Simulation summary

crystal & symmetry & case & theory & remark & result \\
\hline
(1 1 0)-oriented tetragonal WB surface & - & 5.5 Å film & rev-vdW-DF2 & doubtful: it includes the strain energy of another functional's geometry & surface energy 2.96 J/m^2 \\
TaNbW2S8 & Pmm2 & Bi substituting for S (next to 1 Ta and 2 W), 6.25% Bi & PBE+D3(BJ) & - & near-Fermi-level density of states (DOS, window half-width ≈ 0.4 eV) 0.384 states/eV per atom \\